Computed values

| Compound | System | Method | Shortest bond length from Ni to the ligand's phosphoryl O [Å] | Longest bond length from Ni to the ligand's phosphoryl O [Å] | Distance between nickel and the coordinated water oxygen [Å] |
|---|---|---|---|---|---|
| [Ni(C$_{2}$H$_{6}$O$_{7}$P$_{2}$)(H$_{2}$O)$_{4}$]⁰(aq) | octahedral, triplet, ligand bound by 2 phosphoryl O, protonated at alcohol O and phosphoryl O ×2; ligand, in any protonation state: 1-hydroxyethane-1,1-diphosphonate | B3LYP-D4/C-PCM with no outer waters | 2.074 | 2.079 | 2.102 |